Simulation summary

optB88-vdW run on CdHgZn2Te4 in No. 115 finished: heat of formation = -0.35 eV per atom
r2SCAN run on TiTaC in R3m finished: cell length a = 6.109 angstrom, unit cell dimension c = 15.00 angstrom
r2SCAN run on Cu2ZnGeTe4 in I-42m, Co substituting for Cu, 1 in 8 finished: cell length a = 6.049 angstrom, unit cell dimension c = 11.97 angstrom, ⟨d_NN⟩ (dopant site, 4-fold coordination) = 2.562 angstrom, relative change in volume per atom = 0.608 %
r2SCAN run on TaRu6Al5 in No. 12 finished: DOS within ~0.4 eV of E_F = 0.617 states/eV per atom
PBEsol run on MgPd4In3 in I4/mmm, neutral Mg vacancy, 32-atom cell finished: DOS within ~0.4 eV of E_F = 0.379 states/eV per atom
PBEsol run on (110) cadmium stannate surface in No. 12, 12.5 Å thick layer finished: CBM depth below vacuum = 5.66 eV
rVV10 run on Ta2W4PS9Se2 in No. 1, middle one of the dopant pairs finished: DOS within ~0.4 eV of E_F = 0.445 states/eV per atom, pair interaction energy (negative = attractive) = 0.003 eV
HSE06 run on (110) LaY5Al4 surface in No. 123, 7.5 Å thick layer (remark: doubtful: the cell's symmetry or starting geometry may have kept it from a lower structure) finished: DOS within ~0.2 eV of E_F = 0.934 states/eV per atom
r2SCAN run on zircon-type LuVO4 in I41/amd, Ni substituting for V, 1 in 6 finished: cell length a = 7.006 angstrom, unit cell dimension c = 6.226 angstrom, ⟨d_NN⟩ (dopant site, 4-fold coordination) = 1.737 angstrom, relative change in volume per atom = -0.089 %
PBEsol run on NbRuRhAl in No. 99 finished: heat of formation = -0.62 eV per atom
MACE-MPA-0 (machine-learned potential) run on (100) TaNb7 surface in No. 139, 4.6 Å thick layer finished: surface energy per unit area = 2.04 J/m²
r²SCAN+D3(BJ)-ATM run on (10-10) CdZn2S3 surface in No. 157, 5.8 Å thick layer finished: calculated minimum direct energy gap = 2.743 eV
r2SCAN run on AgAu3GeSb3 in No. 221 finished: calculated density = 10.51 g/cc, mean NN distance = 2.821 angstrom, cell length a = 5.642 angstrom, average distance d_avg from Au to the 6 nearest atoms = 2.821 angstrom, average distance d_avg from Ag to the 6 nearest atoms = 2.821 angstrom
r²SCAN+rVV10 run on YRh4NiGa2 in P4/mmm finished: DOS within ~0.4 eV of E_F = 0.454 states/eV per atom, spin polarisation near the Fermi level = -42.92 %, max. atomic spin moment m_s = 1.011 μ_B
BEEF-vdW run on In3Sn5 in Pmmm, neutral Sn interstitial, 32-atom cell finished: DOS within ~0.4 eV of E_F = 0.508 states/eV per atom
HISS run on Ti3Mo3Al2 in R32, (10-10) surface, 10.2 Å film (remark: doubtful: it includes the strain energy of another functional's geometry) finished: surface energy per unit area = 2.48 J/m²
r2SCAN run on SnGe8Si in No. 160, Ge-site In (InGe) (site 4 of 8), 1 of 24 replaced finished: DOS within ~0.4 eV of E_F = 0.118 states/eV per atom
PBEsol run on Zn3Se2Te in No. 157 finished: electron effective mass m* = 0.09 mₑ
r²SCAN+D3(BJ)-ATM run on (010) In2B2PAs3 surface in No. 8, 7.5 Å thick layer finished: surface energy per unit area = 0.40 J/m²
r²SCAN+D3(BJ)-ATM run on TiNb4 in No. 12 finished: volume = 17.6 Å³ per atom
HSE06 run on Pt2SSe in No. 115, neutral Se vacancy defect (VSe), 32-atom simulation cell, with respect to the elemental phases (remark: doubtful: it includes the strain energy of another functional's geometry) finished: formation enthalpy = 4.10 eV
r2SCAN run on Ti2TaRuAl4 in Pmm2, neutral Ti-on-Ta antisite, 32-atom cell finished: DOS within ~0.4 eV of E_F = 0.640 states/eV per atom
PBEsol run on (101) BaIr2B2 surface in No. 139, 11.1 Å thick layer finished: surface energy per unit area = 1.67 J/m²
HISS run on (100) Ba4SbTe2Br surface in No. 139, 6.9 Å thick layer finished: calculated band-gap energy = 1.71 eV
LDA run on Nb5Se4 in I4/m, Ga substituting for Nb (7-fold site), 1 in 15 (remark: doubtful: it includes the strain energy of another functional's geometry) finished: substitution energy = 1.77 eV
PBEsol0 run on stannite Cu2HgSiTe4 in I-42m, Re substituting for Hg, 1 in 5 (remark: doubtful: the cell isn't fully relaxed) finished: calculated maximum bandgap in the neighbourhood of the Fermi energy = 0.773 eV, calculated electronic gap between occupied and empty levels = 0.773 eV, total spin moment per cell = 1 μ_B, max. atomic spin moment m_s = 0.414 μ_B
PBEsol run on Ga8PAs4Sb3 in No. 8, neutral Sb on the Ga site (SbGa) (site 5 of 8), periodic cell with 32 atoms (remark: doubtful) finished: total spin moment per cell = 0.203 μ_B, max. atomic spin moment m_s = 0.042 μ_B
MS0 run on (100) UIrSi3 surface in No. 107, 4.1 Å thick layer finished: magnetic moment = 0.45 μB/atom
r2SCAN run on GeAl2O4 in No. 40, Al-site Si (SiAl), 1 of 12 replaced finished: total spin moment per cell = 1 μ_B, max. atomic spin moment m_s = 0.190 μ_B
rev-vdW-DF2 run on HfZrTa2Ge2 in No. 107, Ta-site Nb (NbTa), 1 of 10 replaced finished: DOS within ~0.4 eV of E_F = 0.496 states/eV per atom
r2SCAN run on CrCo2 in No. 63 finished: DOS within ~0.2 eV of E_F = 1.068 states/eV per atom
optB88-vdW run on Ti2Ir2In in No. 127, neutral Ti on the In site (TiIn), 30-atom simulation cell, with respect to the elemental phases (remark: doubtful: it includes the strain energy of another functional's geometry) finished: formation enthalpy = -0.28 eV